DFT results

tetragonal SnGe₂Si₅ (#121), Si_Ge[0], cell size N_atoms = 32 by LDA -> calculated largest spacing between adjacent energy levels near the Fermi level 0.439 eV, calculated HOMO-LUMO energy gap ΔEHL 0.439 eV
cubic NpTe (#225), I_Te, 1 in every 16 substituted by r²SCAN (remark: doubtful: it includes the strain energy of another functional's geometry) -> energy of substitution 0.62 eV
ScAl5N6 (P31m), (10-10) surface, 14.3 Å film by HSE -> ionization energy 6.66 eV
rhombohedral Hf₆C₅ (#166) by AM05 -> N(E) within ~0.4 eV of EF 0.402 states/eV per atom